According to PET-OMat-S (machine-learned potential), wurtzite MgTe (+1% biaxial strain in the (0001) plane) has an energy difference ΔE with respect to the unstrained lattice of 1.324 meV per atom and a mean in-plane normal stress in the tension-positive convention of 0.610 GPa.
At the GFN1-xTB (tight binding) level, AlGa2P2As (P3m1) (+2% uniaxial strain along [1-100]) shows an energy difference ΔE with respect to the unstrained lattice of 2.498 meV per atom and a uniaxial normal stress (compression negative) of 1.824 GPa.
At the DFT (PBE) level, Ta3NbV2N6 (P321) (-0.8% biaxial strain in the (0001) plane) shows an energy difference ΔE with respect to the unstrained lattice of 2.877 meV per atom and a mean in-plane normal stress in the tension-positive convention of -5.338 GPa.
At the DFT (LDA) level, Sb4Se3SI4 (Pm) (+1% uniaxial strain along [100]) (remark: doubtful: it includes the strain energy of another functional's geometry) shows an energy difference ΔE with respect to the unstrained lattice of 0.907 meV per atom.
According to PET-MAD-S 1.6 (machine-learned potential), MoVTi2Si8 (C222) (+6.75% shear strain between [100] and [001]) has an energy difference ΔE with respect to the unstrained lattice of 26.07 meV per atom and a tangential stress of 9.583 GPa.
At the SevenNet-0 (machine-learned potential) level, AgCu5Sn2 (Pm) (+0.8% uniaxial strain along [001]) shows an energy difference ΔE with respect to the unstrained lattice of 0.155 meV per atom and a uniaxial normal stress (compression negative) of 0.400 GPa.
According to MACE-MPA-0+D3(BJ) (machine-learned potential), CdI2-type HfS2 (-1.5% biaxial strain in the (0001) plane) has an energy difference ΔE with respect to the unstrained lattice of 5.730 meV per atom and a mean in-plane normal stress in the tension-positive convention of -2.911 GPa.
At the SCC-DFTB (tight binding) level, C (Fd-3m) (+1.8% shear strain between [110] and [001]) shows an energy difference ΔE with respect to the unstrained lattice of 3.626 meV per atom and a tangential stress of 11.47 GPa.
At the CHGNet 0.3.0 (machine-learned potential) level, Ni6Nb7 mu phase (+3% biaxial strain in the (0001) plane) shows an energy difference ΔE with respect to the unstrained lattice of 13.47 meV per atom and a mean in-plane normal stress in the tension-positive convention of 5.394 GPa.
At the DFT (PBE) level, zinc-blende InP (F-43m) (+2% biaxial strain in the (001) plane) shows an energy difference ΔE with respect to the unstrained lattice of 5.340 meV per atom and a mean in-plane normal stress in the tension-positive convention of 1.595 GPa.
At the PET-OMat-S+D3(BJ) (machine-learned potential) level, a nanosheet of CdTeMoO6 (+1% biaxial strain in its plane) shows an energy difference ΔE with respect to the unstrained lattice of 1.426 meV per atom and an average in-plane stress σ2D (+ tensile, − compressive) of 1.436 N/m.
At the SevenNet-0 (machine-learned potential) level, spinel Cr2ZnSe4 (-2.4% uniaxial strain along [111], other dimensions held) shows an energy difference ΔE with respect to the unstrained lattice of 3.944 meV per atom and a uniaxial normal stress (compression negative) of -2.485 GPa.
At the SevenNet-0+D3(BJ) (machine-learned potential) level, ordered W0.5Mo0.5Se1.75Te0.25 (P3m1) (+3% biaxial strain in the (0001) plane) shows an energy difference ΔE with respect to the unstrained lattice of 23.26 meV per atom and a mean in-plane normal stress in the tension-positive convention of 5.775 GPa.
At the DFT (PBE) level, AlAgK2Cl6 (Fm-3m) (-0.8% biaxial strain in the (001) plane) shows an energy difference ΔE with respect to the unstrained lattice of 0.481 meV per atom and a mean in-plane normal stress in the tension-positive convention of -0.381 GPa.
At the PET-OMat-S (machine-learned potential) level, CoNi2GeAl2 (P4mm) (-2.4% uniaxial strain along [110]) shows an energy difference ΔE with respect to the unstrained lattice of 3.297 meV per atom and a uniaxial normal stress (compression negative) of -3.568 GPa.
At the CHGNet 0.3.0 (machine-learned potential) level, ordered Ba0.5Sr0.5Hf0.5Ti0.5O3 (P4/nmm) (-0.75% biaxial strain in the (001) plane) shows an energy difference ΔE with respect to the unstrained lattice of 1.527 meV per atom and a mean in-plane normal stress in the tension-positive convention of -2.449 GPa.
At the MACE-MPA-0 (machine-learned potential) level, wurtzite InN (P63mc) (-3.6% biaxial strain in the (11-20) plane, other dimensions held) shows an energy difference ΔE with respect to the unstrained lattice of 36.34 meV per atom and a mean in-plane normal stress in the tension-positive convention of -10.81 GPa.
At the PET-MAD-S 1.6+D3(BJ) (machine-learned potential) level, a nanosheet of Sn2ZrS6 (-1% biaxial strain in its plane) shows an energy difference ΔE with respect to the unstrained lattice of 2.242 meV per atom and an average in-plane stress σ2D (+ tensile, − compressive) of -0.937 N/m.
At the PET-OMat-S (machine-learned potential) level, ordered InP0.2As0.4Sb0.4 (R3m) (-3% biaxial strain in the (0001) plane) shows an energy difference ΔE with respect to the unstrained lattice of 16.16 meV per atom and a mean in-plane normal stress in the tension-positive convention of -2.815 GPa.
According to DFT (PBE), PbSi4C5 (R3m) (+1% uniaxial strain along [0001], other dimensions held) has an energy difference ΔE with respect to the unstrained lattice of 1.550 meV per atom and a uniaxial normal stress (compression negative) of 4.226 GPa.
At the HSE03 level, CuAu-type In0.5Ga0.5As (+3% uniaxial strain along [110], other dimensions held) (remark: doubtful: it includes the strain energy of another functional's geometry) shows an energy difference ΔE with respect to the unstrained lattice of 1.615 meV per atom.
At the DFT (PBEsol) level, zinc-blende Si0.5Ge0.5 (+1.5% biaxial strain in the (001) plane, other dimensions held) shows an energy difference ΔE with respect to the unstrained lattice of 5.296 meV per atom and a mean in-plane normal stress in the tension-positive convention of 2.672 GPa.
At the PET-OMat-S (machine-learned potential) level, ordered Ta0.5Nb0.5MoAl6 (Pmmm) (+1.5% biaxial strain in the (001) plane) shows an energy difference ΔE with respect to the unstrained lattice of 5.686 meV per atom and a mean in-plane normal stress in the tension-positive convention of 3.826 GPa.
According to MACE-MPA-0 (machine-learned potential), willemite-II Si3N4 (I-43d) (-3% uniaxial strain along [001]) has an energy difference ΔE with respect to the unstrained lattice of 6.877 meV per atom and a uniaxial normal stress (compression negative) of -7.430 GPa.
At the PBE+D3(BJ) level, cubic CsPbBr3 (Pm-3m) (-1.6% uniaxial strain along [111]) shows an energy difference ΔE with respect to the unstrained lattice of 0.450 meV per atom and a uniaxial normal stress (compression negative) of -0.213 GPa.
At the SevenNet-l3i5 (machine-learned potential) level, Zn4WO7 (F-43m) (-2% biaxial strain in the (111) plane) shows an energy difference ΔE with respect to the unstrained lattice of 6.587 meV per atom and a mean in-plane normal stress in the tension-positive convention of -3.830 GPa.
According to PBE+D3(BJ), ordered SnS1.75Se0.25 (Cm) (-3% biaxial strain in the (100) plane) has an energy difference ΔE with respect to the unstrained lattice of 20.12 meV per atom and a mean in-plane normal stress in the tension-positive convention of -4.866 GPa.
At the PET-OMAD-S+D3(BJ) (machine-learned potential) level, ordered In0.5Al1.5O3 (R32) (+2% biaxial strain in the (0001) plane) shows an energy difference ΔE with respect to the unstrained lattice of 11.34 meV per atom and a mean in-plane normal stress in the tension-positive convention of 9.348 GPa.
At the PET-OMAD-S (machine-learned potential) level, BiSb3SeTe5 (Imm2) (+0.75% biaxial strain in the (001) plane) shows an energy difference ΔE with respect to the unstrained lattice of 0.792 meV per atom and a mean in-plane normal stress in the tension-positive convention of 0.550 GPa.
According to MACE-MPA-0+D3(BJ) (machine-learned potential), Al2O3 (R-3) (-1% uniaxial strain along [0001]) has an energy difference ΔE with respect to the unstrained lattice of 0.834 meV per atom and a uniaxial normal stress (compression negative) of -2.987 GPa.
According to rSCAN, zinc-blende GaAs (F-43m) (+1.5% biaxial strain in the (001) plane) has an energy difference ΔE with respect to the unstrained lattice of 3.789 meV per atom and a mean in-plane normal stress in the tension-positive convention of 1.780 GPa.
At the rigid-ion Morse (force field) level, SnTiSr2O6 (Fm-3m) (+2% biaxial strain in the (001) plane, other dimensions held) shows an energy difference ΔE with respect to the unstrained lattice of 11.09 meV per atom and a mean in-plane normal stress in the tension-positive convention of 6.591 GPa.